First-principles data

monoclinic HfO2 (space group No. 14), (S(O) + Nb(Hf)) complex, charge 0, spin 1/2, on the O site with 3 Hf at a mean 2.08 Å, about C1 symmetry, nucleus: Nb with 6 O at 2.09 to 2.23 Å and 1 S at 2.31 Å, part of the defect and with the most spin by HSE06 hybrid DFT (remark: transition-metal guests' couplings missed their lab check; the orbital term is left out, and may be large) => dipolar ⁹³Nb hyperfine coupling T (A∥ = A_iso + 2T) -90.9 MHz
monoclinic ZrO2 (space group No. 14), Nb(Zr) center, charge -1, spin 1, about C1 symmetry, nucleus: Nb with 7 O at 2.11 to 2.28 Å, part of the defect and with the most spin by r2SCAN on HSE06 geometries (remark: transition-metal guests' couplings missed their lab check; the orbital term is left out, and may be large; in a test radical the isotropic part was over 25% off the all-electron value) => dipolar ⁹³Nb hyperfine coupling T (A∥ = A_iso + 2T) 22.4 MHz